Computed values

At the r2SCAN-D4//ωB97X-D3(BJ) level, the formation of the CF₃⁺/PH⁻ ion pair in electron collisions with free PH(CF₃) molecules (remark: not checked against measurements) shows a minimum energy thermochemically required for the reaction at 0 K of 10.84 eV.
According to PBEsol on r2SCAN geometries, an extra Ru atom in amorphous TiO2 (Fermi level at mid-gap) (remark: not checked against measurements; a learned potential made the glass) has an equilibrium charge state of 4 e.
At the r2SCAN + T-matrix and Boltzmann transport level, V on Hf's site in monoclinic HfO2 in P21/c (charge +1, no free-carrier scattering, 1e20 defects/cm³, averaged over directions) (remark: this method missed its lab check on dopants that give free carriers; the defect's scattering is probably a little low; the host's anharmonic force constants fit less well than usual) shows a phonon heat conductivity at a temperature of 200 K of 15.9 W/mK, a phonon heat conductivity at a temperature of 400 K of 8.31 W/mK and a phonon heat conductivity at a temperature of 600 K of 5.81 W/mK.
According to rev-vdW-DF2, the elementary step CH₃OH* → CH₂OH* + H* over Ru(101̄5) in the presence of 1.8 adsorbed PhEt molecules per nm² (1.69 nm² cell, PhEt: ethylbenzene) (remark: this method missed its lab check on clean surfaces' barriers) has a forward activation barrier from the adsorbed reactant of 0.49 eV and a reverse reaction barrier with respect to separately adsorbed products of 0.82 eV.
At the r2SCAN level, O interstitial near the interfaces of HfO₂ on SiO₂ on Si(001) (in amorphous SiO₂, 1.1 Å from interface 1 (SiO₂ on the top Si(001) surface), bonded to 2 Si for q = 0 and 2 Si for q = -2) (remark: one site in one model; the defect moves or rebonds away from this site; not converged with the cell's size; its depth differs with its charge; the same calculation in HSE06 missed its lab check) shows an ε(0/-2) − E_VBM, Si of 0.70 eV.
According to r2SCAN, low-density amorphous InGaZnO₄ (mass density 5.24 g/cm³) containing an H_i defect (charge -1, hydroxyl O bonded to Zn at 2.08 and 2.10 Å and In at 2.33 Å, next O at 1.76 Å from H) (remark: a learned potential made the glass; this method's wavenumbers just missed their lab check) has a harmonic O-H stretching frequency of 3214 cm-1, an O–H bond distance of 0.991 Å and a net atomic charge of H from Bader analysis of 0.61 e.
At the ωB97M-V//ωB97X-D3(BJ) level, the gas-phase dissociation AlF(NH2)2⁺ → Al(NH2)2⁺ + F (remark: not checked against measurements) shows an energy of dissociation at 0 K of 3.88 eV.
According to transition-state theory on r2SCAN+rVV10, H2 adsorbed on Cu2O(100) with 5.6 bridging OH per nm² (a model of copper's native oxide), carrying the product of Mo(CO)6 → Mo(CO)5* + CO (1.43 nm² surface unit cell) (remark: not checked against measurements) has an activation energy for molecular desorption from the Arrhenius equation at 250 °C of 0.00 eV, a log10 of the prefactor of molecular desorption in s⁻¹ at 250 °C of 12.1, a log10 of the molecular desorption rate constant in s⁻¹ at 150 °C of 12.0, a log10 of the molecular desorption rate constant in s⁻¹ at 250 °C of 12.0, a log10 of the molecular desorption rate constant in s⁻¹ at 350 °C of 12.0 and a log10 of the molecular desorption rate constant in s⁻¹ at 450 °C of 12.0.